crystal & case & method & remark & k∥-conserving fraction of electron reflection & fraction of electrons undergoing interband reflection \\
\hline
CsCl-type RuAl(110) roughened by a compact island of about half a monolayer of its own atoms & 101 Å² surface cell & r²SCAN & not checked against measurements & 0.36 & 0.43 \\
C54 TiSi2(001) roughened by a compact island of about half a monolayer of its own atoms & 157 Å² surface cell, with a the shortest axis and c the longest & r²SCAN & not checked against measurements; the bare face reconstructs in this cell & 0.33 & 0.54 \\
hexagonal close-packed Ru(11$\bar{2}$0) with one F adsorbate per cell & 80 Å² surface cell & r²SCAN & not checked against measurements & 0.76 & 0.48 \\
bcc Mo(110) with one adsorbed Cl atom per cell & 112 Å² surface cell & r²SCAN & not checked against measurements & 0.82 & 0.17 \\
fcc Al(111) with one adsorbed F atom per cell & 111 Å² surface cell & r²SCAN & not checked against measurements & 0.94 & 0.04 \\
CsCl-structured RhAl(110) with 1 Ti adatom/cell & 100 Å² surface cell & r²SCAN & not checked against measurements; a wider cell would probably scatter more & 0.79 & 0.14 \\
CaF2-type PtAl$_2$(110) with a single adsorbed N atom per supercell & 148 Å² surface cell & r²SCAN & not checked against measurements & 0.65 & 0.32 \\
melt-quenched Al$_2$O$_3$ thin film on CsCl-type RuSi(110) & layer of 52 atoms per nm², mean of 2 samples, 96 Å² surface cell & r²SCAN & not checked against measurements; a learned potential made the layer; a wider cell would probably scatter more & 0.78 & 0.18 \\
face-centred cubic copper (111) surface carrying one hydrogen adatom per surface cell & 89 Å² surface cell & r²SCAN & not checked against measurements & 0.79 & 0.00 \\
bcc W(110) with one adsorbed F atom per cell & 114 Å² surface cell & r²SCAN & not checked against measurements & 0.78 & 0.15 \\